Computed values

trigonal Al4Mo2O9 (P-3c1, #165), carriers: electrons
functional: HSE06
remark: or more, without spin-orbit coupling
HSE06 electron effective mass along the heaviest direction: 50 m₀

triclinic Sr15SnW8O40 (P1, #1), carriers: both
functional: HSE06
remark: or more
HSE06 electron effective mass along the heaviest direction: 50 m₀
HSE06 hole effective mass along the heaviest direction: 50 m₀